DFT results

Co3PdPt2 (P6_3/mcm, no. 193) by r2SCAN meta-GGA → V/N 13.3 A^3/atom
(110) Ba3Ir4Ge16 surface (I4/mmm, no. 139) by r2SCAN+rVV10 → surface energy per unit area 0.98 J m-2
NbBe2C2 (P-3m1, no. 164) by r2SCAN meta-GGA → V/N 8.6 A^3/atom
LiAg23RuSb7O32 (C2, no. 5) by r2SCAN meta-GGA → V/N 13.7 A^3/atom
Co2SiN3 (Cmc21) by r2SCAN meta-GGA → shear modulus of elasticity 66 GPa, E-modulus 178 GPa
Cd2SeS (P2_13, no. 198) by r2SCAN+rVV10 → mass density 5.77 g/cc, formation energy ΔEcp relative to the most competing phases 74 meV per atom, crystal binding energy relative to isolated atoms 2.79 eV per atom
La2O2(O2) (P3_121, no. 152) by r2SCAN meta-GGA → formation energy per atom -3.14 eV per atom
Sc3Zr4Ir4Cu3Sn3Sb4 (C2), (20-1) surface by r2SCAN meta-GGA → surface energy per unit area 1.63 J m-2
RbCdAs (P63/mmc), neutral Cd vacancy, Cd-rich by r2SCAN+rVV10 → defect formation energy 2.05 eV
Mg7Mn8Sc4O21 (C2/m) by HSE06 hybrid DFT → calculated electronic band gap 3.67 eV
MnHf3Se7 (Pnma, no. 62) by r2SCAN+rVV10 → net magnetization 0.00 μB/atom
ZrGe (Pnma), (110) surface by r2SCAN meta-GGA → work function 3.65 eV